{"formula": "Ru4Mg17Ce2", "sg": "I-42m", "xc": "DFT-r2SCAN", "Ce 5d electron count per atom (filled states)": 3.0, "band center ε_5d − EF of occupied Ce states [eV]": -2.71, "Ce 4f electron count per atom (filled states)": 1.3, "band center ε_4f − EF of occupied Ce states [eV]": -1.57, "Ru 4d electron count per atom (filled states)": 7.8, "band center ε_4d − EF of occupied Ru states [eV]": -2.31}
{"formula": "CrPdBr6", "sg": "C2/m", "xc": "r2SCAN+U+rVV10", "nearest-neighbour Pd–Br distance [Å]": 2.45, "nearest-neighbour Cr–Br distance [Å]": 2.50}
{"formula": "CeSCl", "sg": "Pbca", "xc": "r2SCAN+rVV10", "electron effective mass me* along the a direction [m_e]": 26}
{"formula": "Sn2PaNa3Te6", "sg": "C2/m", "xc": "r2SCAN+rVV10 shifted to the HSE06 gap", "refractive index n for 589 nm light polarised normal to (001)": 3.07, "refractive index along the b axis at 589 nm": 3.92, "refractive index for 589 nm light polarised parallel to the a-axis": 4.02}
{"formula": "ZnSc3C2", "sg": "P6_3/mmc", "xc": "DFT-r2SCAN", "Sc 3d electron count per atom (filled states)": 1.8, "Zn 3d electron count per atom (filled states)": 10, "band center ε_3d − EF of occupied Zn states [eV]": -7.40, "C 2p electron count per atom (filled states)": 3.5, "band center ε_2p − EF of occupied C states [eV]": -1.65}
{"formula": "Ba4RbP3O", "sg": "I4/mcm", "xc": "r2SCAN+rVV10 shifted to the HSE06 gap", "calculated absorption edge offset above Eg [eV]": 0.25, "direct optical absorption onset E_onset at 10 μm⁻¹ [eV]": 2.84, "optical absorption coefficient for vertical transitions at a wavelength of 589 nm [per μm]": 1.2, "limiting efficiency of a 0.5-micrometre-thick solar cell based on the direct absorption spectrum [%]": 18.4}
{"formula": "Pa3NpN7", "sg": "Cmcm", "xc": "DFT-HSE06", "calculated VBM–CBM gap [eV]": 2.21}
{"formula": "Al3Pd2Ce", "sg": "P6/mmm", "xc": "DFT-r2SCAN", "nearest-neighbour Pd–Al distance [Å]": 2.64, "nearest-neighbour Ce–Pd distance [Å]": 3.14}
{"formula": "ScPdTlCl6", "sg": "P312", "xc": "r2SCAN+rVV10", "cell volume per atom [Å³/atom]": 28.0}
{"formula": "ZnMg2Sc", "sg": "Cmcm", "xc": "DFT-r2SCAN", "formation enthalpy [eV/atom]": -0.14}
{"formula": "InPd14Hf", "sg": "P4/mmm", "xc": "DFT-r2SCAN", "In 5p electron count per atom (filled states)": 2.0, "band center ε_5p − EF of occupied In states [eV]": -3.82}
{"formula": "IrNiSr3O6", "sg": "R-3c", "xc": "r2SCAN+U", "Ni 3d electron count per atom (filled states)": 8.2, "mean energy of the filled nickel 3d states measured from the valence band edge [eV]": -4.34, "Ir 5d electron count per atom (filled states)": 6.7, "mean energy of the filled iridium 5d states measured from the valence band edge [eV]": -3.70, "O 2p electron count per atom (filled states)": 5.2, "mean energy of the filled oxygen 2p states measured from the valence band edge [eV]": -3.73}
{"formula": "AuPdHf", "sg": "C2/m", "xc": "DFT-r2SCAN", "plasma frequency ωp [eV]": 4.55, "RMS Fermi velocity [×10⁵ m/s]": 6.75, "figure of merit ρ0λ [×10⁻¹⁶ Ω m²]": 16.5, "lowest plasma frequency ωp [eV]": 4.23, "largest principal plasma frequency [eV]": 4.74, "ρ0λ along the best axis [×10⁻¹⁶ Ω m²]": 15.6}
{"formula": "PuMg2RbCl8", "sg": "P-1", "xc": "r2SCAN+rVV10", "magnetization [T]": 0.17}
{"formula": "Ni5InSb", "sg": "P4/mmm", "xc": "DFT-HSE06", "calculated Eg (with SOC) [eV]": 0.00}
{"formula": "Sn4PtSr", "sg": "Cmcm", "xc": "DFT-r2SCAN", "zz component of the Sr electric-field-gradient tensor in its principal axis system [×10²¹ V/m²]": -2.09, "EFG asymmetry parameter η at the Sr site": 0.24, "magnitude of e²qQ/h at the Sr site [MHz]": 15.4, "maximum strontium nuclear quadrupole resonance (NQR) frequency [MHz]": 2.56}
{"formula": "CaNiGa4", "sg": "Cmcm", "xc": "DFT-r2SCAN", "mean Bader charge on calcium atoms [e]": 1.33, "mean Bader charge on nickel atoms [e]": -0.72, "mean Bader charge on gallium atoms [e]": -0.15}
{"formula": "WRb2Cl2F4", "sg": "C2/m", "xc": "r2SCAN+U", "site-averaged W spin moment (incl. induced contributions) [μB]": 2}
{"formula": "AuPd3Hf2", "sg": "P4mm", "xc": "DFT-r2SCAN", "cell volume per atom [Å³/atom]": 17.2}
{"formula": "Cs2TiSeS2", "sg": "Cmcm", "xc": "r2SCAN+rVV10 shifted to the HSE06 gap", "calculated absorption edge offset above Eg [eV]": 0.00, "direct optical absorption onset E_onset at 10 μm⁻¹ [eV]": 2.29, "optical absorption coefficient for vertical transitions at a wavelength of 589 nm [per μm]": 0.00, "limiting efficiency of a 0.5-micrometre-thick solar cell based on the direct absorption spectrum [%]": 18.8}
{"formula": "CsGdCr2O8", "sg": "P-3m1", "xc": "DFT-r2SCAN", "zz component of the Cs electric-field-gradient tensor in its principal axis system [×10²¹ V/m²]": -3.27, "EFG asymmetry parameter η at the Cs site": 0.00, "magnitude of e²qQ/h at the Cs site [MHz]": 0.271, "maximum cesium nuclear quadrupole resonance (NQR) frequency [MHz]": 0.058, "zz component of the Gd electric-field-gradient tensor in its principal axis system [×10²¹ V/m²]": -8.66, "EFG asymmetry parameter η at the Gd site": 0.00}
{"formula": "AlInZnSe4", "sg": "I-4", "xc": "r2SCAN+rVV10 shifted to the HSE06 gap", "real part of the refractive index at 589 nm with the electric field perpendicular to c": 2.68, "refractive index nc at 589 nm": 2.67}
{"formula": "Hg2Cr2O8·H2O", "sg": "C2/c", "xc": "r2SCAN+rVV10", "mean Bader charge on mercury atoms [e]": 1.24, "mean Bader charge on chromium atoms [e]": 2.18, "mean Bader charge on oxygen atoms [e]": -0.90, "mean Bader charge on hydrogen atoms [e]": 0.63}
{"formula": "GaHfMg", "sg": "P6_3/mmc", "xc": "DFT-r2SCAN", "reflectance dip wavelength [nm]": 610, "reflectance R(λ_dip) [%]": 49}